Computed values

r2SCAN+rVV10 predicts that trisilylamine adsorbed on bare RuAl(110) (coverage 1.00 per nm², reacted: split into Si3NH4 (on Al and Ru) and 5 × H (on Ru), 5 Si-H bonds opened) has a shortest bond from adsorbate Si to surface Al of 2.53 angstrom, a shortest bond from adsorbate Si to surface Ru of 2.35 angstrom and a shortest bond from adsorbate H to surface Ru of 1.78 angstrom.